- PbClI (P4/nmm), (100) surface, 7.1 Å film: HISS+SOC electron affinity 4.36 eV
- Cu2MoSe4, sheet: LDA electron affinity 4.55 eV
- PbGe2Br6, neutral Br vacancy (next to 2 Ge and 1 Pb) in a sheet, 27-atom cell: PBEsol electron affinity 4.73 eV
- TiSn3S2Se6, Te substituting for S (next to 2 Sn and 1 Ti) in a sheet, 12.5% Te: r2SCAN electron affinity 5.81 eV
- BaAg2VS4(010) surface (I222), film thickness 7.0 Å: r2SCAN electron affinity 4.57 eV
- MgCd2HgTe4(11-20) surface (R3m), film thickness 9.2 Å: HSE06 electron affinity 3.71 eV
- InGeI3(110) surface (Cmcm), film thickness 4.1 Å: LDA (remark: doubtful: the cell's symmetry or starting geometry may have kept it from a lower structure) electron affinity 4.95 eV
- In2ZrI6 (R-3), sheet, 2 layers: rVV10 electron affinity 4.34 eV